First-principles data

CsNaPtCl$_6$ (P312) | r2SCAN+rVV10 | formation energy -1.40 eV per atom